Q: What does DFT (PBE) give for SrZrO<sub>3</sub> (space group Imma)?
A: The calculated E<sub>g</sub>^dir is 3.678 eV.

Q: What does GW (G0W0 from PBE) give for B1 MgS?
A: The calculated E<sub>g</sub>^dir is 5.275 eV.

Q: What does r2SCAN+SOC give for YSc<sub>2</sub>AlN<sub>4</sub> (space group R3m)?
A: The calculated E<sub>g</sub>^dir is 1.735 eV.

Task: estimate the HSE06 hybrid DFT result for LaTaO4 (space group P-4m2).
Answer: calculated E<sub>g</sub>^dir 4.127 eV

Q: What does HSE06 hybrid DFT give for double perovskite MgPb<sub>2</sub>TeO<sub>6</sub> (space group Fm-3m)?
A: The calculated E<sub>g</sub>^dir is 4.003 eV.

Task: estimate the HSE06@PBE result for GeSiN<sub>2</sub>O (space group Cm) (+2% equibiaxial strain in (001), other strain components zero).
Answer: calculated E<sub>g</sub>^dir 4.856 eV

Q: What does TPSS give for hexagonal diamond Si (space group P6<sub>3</sub>/mmc)?
A: The calculated E<sub>g</sub>^dir is 1.180 eV.
Experiment gives Si (Fd-3m) a smallest direct gap of 3.5 eV (approximate value).

Task: estimate the HSE06@PBE result for MgLu<sub>2</sub>O<sub>4</sub> (space group I4/mmm) (3 GPa).
Answer: calculated E<sub>g</sub>^dir 5.495 eV